Sr6Ca3La5 (space group Pm, monoclinic) / PBEsol / mean distance from Ca to its 12 nearest neighbours: 3.854 Å / mean distance from La to its 12 nearest neighbours: 3.872 Å
BaCaSr2Zr4O12 (space group Imm2) / PBEsol / mean distance from Ca to its 12 nearest neighbours: 2.934 Å